Computed values

## CsAgC2 (space group P42/mmc)
r²SCAN-L results
enthalpy of formation: 0.22 eV/atom

## NaAgGa2Te4 (space group I-4)
SOGGA results
enthalpy of formation: -0.31 eV/atom

## BaSrZnMoO6 (space group F-43m)
vdW-DF-C09 results
enthalpy of formation: -2.81 eV/atom

## La4Pt2CuAg5 (space group Fmm2)
r2SCAN results
enthalpy of formation: -0.51 eV/atom

## TiW2N3 (space group Cm)
HSE06 results
remark: doubtful: it includes the strain energy of another functional's geometry
enthalpy of formation: -0.80 eV/atom

## BaSrCdMoO6 (space group F-43m)
r2SCAN results
enthalpy of formation: -2.48 eV/atom

## YRu2In2C (space group P4/mmm)
BLYP results
remark: doubtful: it includes the strain energy of another functional's geometry
enthalpy of formation: -0.05 eV/atom

## BaSrAl2Ga2O8 (space group P-3)
r²SCAN+D4 results
enthalpy of formation: -2.92 eV/atom

## Au2Si (space group Fm-3m)
optB88-vdW results
remark: doubtful: it includes the strain energy of another functional's geometry
enthalpy of formation: 0.08 eV/atom

## PbSiAs2 (space group I-42d)
HSE06 results
enthalpy of formation: 0.01 eV/atom

## NbTaV (space group Imma)
LDA results
remark: doubtful: it includes the strain energy of another functional's geometry
enthalpy of formation: 0.10 eV/atom

## BaGa4Al3 (space group P4/mmm)
PET-OMat-S (machine-learned potential) results
enthalpy of formation: -0.22 eV/atom